| Formula | Symmetry | Case | Functional | Mean electron mass [m_e] | expt. |
|---|---|---|---|---|---|
| orthorhombic tridymite (SiO2) | C2221 | +5.4% shear strain between [001] and [100] | HSE06 hybrid DFT | 0.56 | SiO2 (amorphous): electron mass 0.5 m_e (film, tunnelling effective mass, thermally grown thin oxide, Fowler-Nordheim tunnelling) |
| Cs2SrF4 | I4/mmm | - | r²SCAN+D4 | 0.48 | - |